Simulation summary

We ran a test of r2SCAN's magnetic order (no splitting calculated) on Sr2La2MgMnO8 (Pmm2) (remark: not an altermagnet) and found that its HSE06 mean altermagnetic band splitting is 0.000 eV.